Simulation summary

Ta2Al3In (space group Fmmm) was studied in HSE, where its bulk modulus B equals 102 GPa. Within GGA-PBEsol, CsMg2Cl5 (space group C2, #5) is found to have a bulk modulus B of 6 GPa. KSbTe2 (space group R3m, #160) was studied in GGA-PBEsol, where its bulk modulus B equals 29 GPa. TaAs (space group I41md) was studied in PET-OMAD-S (machine-learned potential), where its bulk modulus B equals 179 GPa. TiWInC (space group P-6m2, #187) was studied in GGA-PBEsol, where its bulk modulus B equals 176 GPa. La2PtSi3 (space group Imm2, #44) was studied in GGA-PBEsol, where its bulk modulus B equals 105 GPa. Within GGA-PBEsol, RbKPdBrCl3 (space group Pm, #6) is found to have a bulk modulus B of 13 GPa. Mn2Co4In5Ga (space group I4/mmm, #139) was studied in GGA-PBEsol, where its bulk modulus B equals 127 GPa. Within SevenNet-0+D3(BJ) (machine-learned potential), BaMgS2O8 (space group R-3, #148) is found to have a bulk modulus B of 56 GPa. Within PET-MAD-S 1.6 (machine-learned potential), Rh2PdAl (space group I4/mmm, #139) is found to have a bulk modulus B of 202 GPa. Within GGA-PBEsol, MgCuZn2 (space group P63/mmc, #194) is found to have a bulk modulus B of 82 GPa. Within HSE, BaMg4Ga2Pb (space group P4/mmm, #123) is found to have a bulk modulus B of 39 GPa. Au4S4IBr3 (space group P1, #1) was studied in PET-MAD-S 1.6+D3(BJ) (machine-learned potential), where its bulk modulus B equals 23 GPa. Sr2Mg2SiGe (space group P4mm, #99) was studied in PET-MAD-S 1.6 (machine-learned potential), where its bulk modulus B equals 44 GPa. CsRbHgO2 (space group I4mm, #107) was studied in GGA-PBEsol, where its bulk modulus B equals 26 GPa. Within SevenNet-l3i5 (machine-learned potential), YNi3Zn2 (space group P6/mmm, #191) is found to have a bulk modulus B of 133 GPa. PoTe3Cl4 (space group Cm) was studied in PET-MAD-S 1.6+D3(BJ) (machine-learned potential), where its bulk modulus B equals 18 GPa. Within GGA-PBEsol, Cs2SiCl6 (space group Fm-3m, #225) is found to have a bulk modulus B of 12 GPa. LiZrRhPb (space group F-43m) was studied in PET-MAD-S 1.6 (machine-learned potential), where its bulk modulus B equals 112 GPa. Within GGA-PBEsol, Rh2B (space group Pnnm, #58) is found to have a bulk modulus B of 263 GPa. Within GGA-PBEsol, InGaAl3P5 (space group R3m, #160) is found to have a bulk modulus B of 82 GPa. Within GGA-PBEsol, LaCaCu2Ga2 (space group P-3m1, #164) is found to have a bulk modulus B of 60 GPa. Within GGA-PBEsol, LaYMn2Ru2P4 (space group C222, #21) is found to have a bulk modulus B of 146 GPa. Within PET-OMat-S (machine-learned potential), GaB3PAs3 (space group Cm) is found to have a bulk modulus B of 110 GPa.